{"compound": "uncovered (100) face of copper", "system": "surface Cu atom (bonded to 8 Cu, and to O of the adsorbate; 0.1 Å above the adsorbate-free surface's top heavy atom; one of 2 alike) beside intact adsorbed H2O2, adsorbed at an areal density of 0.99/nm²", "method": "r2SCAN ΔSCF on r2SCAN+rVV10 geometries", "remark": "at best metastable, as a reacted form is lower", "EB(Cu 2p3/2) (EF = 0, calibrated to one experimental line) [eV]": 932.41, "binding energy offset of the copper 2p3/2 photoemission peak from the substrate's own peak [eV]": -0.39, "Cu 2p3/2 initial-state shift vs. the substrate line [eV]": -0.60, "final-state (screening) contribution to the Cu 2p3/2 binding energy shift from the substrate line [eV]": 0.21}